BeTe (P42/mnm), at 1 GPa
functional: r2SCAN meta-GGA
lowest optical phonon at the zone centre (negative if imaginary): 18.86 cm⁻¹
mean lattice thermal conductivity at 300 K: 27.63 W/(m K)
lattice thermal conductivity across the c axis at 300 K: 21.82 W/(m K)
lattice thermal conductivity along the c axis at 300 K: 39.25 W/(m K)
mean lattice thermal conductivity at 300 K with a single isotope of each element: 33.58 W/(m K)